Formula & Space group & System & Functional & Remark & Result \\
\hline
trigonal SrMgAl2Si2 & P-3m1 & - & vdW-DF2 & - & volume 22.0 Å³/atom \\
orthorhombic KHg2AlS4 & I222 & - & PBEsol & - & calculated band gap 1.52 eV \\
tetragonal LaMnRhGe2 & I-4m2 & Ni-on-Rh substitution, substituted fraction x = 1/6 & PBEsol & - & density of states within about 0.4 eV of the Fermi level 0.697 states/eV per atom; spin polarisation near the Fermi level 4.28 %; net spin moment of the cell 0.638 μB; largest spin moment on one atom 2.800 μB \\
hexagonal Mg4Pt2GaGe (11-20) surface & P-6m2 & film thickness 4.4 Å & PBEsol & - & surface energy 1.13 J/m2 \\
isokite (CaMgPO4F) & - & - & mBJ & - & calculated widest gap near the Fermi level 8.422 eV; calculated gap between filled and empty levels 8.422 eV \\
In3GaP2Sb2 & R3m & neutral In vacancy (next to 4 P), 32-atom cell, from the pure elements & HSE06 & doubtful: it includes the strain energy of another functional's geometry & formation energy 4.49 eV \\
A15 trimolybdenum silicide & Pm-3n & Cd-on-Si substitution, doped with 25% cadmium & OFR2 & - & density of states within about 0.4 eV of the Fermi level 0.486 states/eV per atom \\
tetragonal CuHg2GaTe4 & I-42m & Pb-on-Cu substitution, substituted fraction x = 1/4 & r²SCAN+rVV10 & doubtful & substitution energy 1.13 eV \\
tetragonal Nb2WCrC2 & P4mm & - & LDA & - & density of states within about 0.4 eV of the Fermi level 0.526 states/eV per atom \\
TaVO5 & Pmc21 & neutral O vacancy (site 5 of 5), 28-atom cell, from the pure elements & PBEsol & - & formation energy 3.15 eV \\
orthorhombic ordered In0.6Al0.4Sb (100) surface & Imm2 & film thickness 9.0 Å & r2SCAN & - & surface energy 0.50 J/m2 \\
orthorhombic CsRbPb2Bi2 (010) surface & Imm2 & film thickness 7.0 Å & PET-OMAD-S (machine-learned potential) & - & surface energy 0.17 J/m2 \\
orthorhombic HfWMo2Si8 & Cmmm & neutral interstitial H, 24-atom supercell, elemental reference states & r2SCAN & - & formation energy 0.49 eV \\
VMoNbS6 & Cm & sheet, 1 layer & optB88-vdW & doubtful: it includes the strain energy of another functional's geometry & formation energy -1.02 eV/atom \\
rhombohedral Hf2InN & R-3m & P-on-N substitution, substituted fraction x = 1/7 & SCAN+rVV10 & - & density of states within about 0.4 eV of the Fermi level 0.373 states/eV per atom \\
monoclinic Ga7P3Sb4 & Cm & - & HSE06 & - & calculated gap between filled and empty levels 0.036 eV \\